Simulation summary

gaseous Co(SiH3)(CO)⁺, doublet, rearranged, cation of: carbonyl(silyl)cobalt; ωB97X-D3(BJ); distance between the cobalt and silicon atoms 2.165 Å; distance between the cobalt and carbon atoms 1.871 Å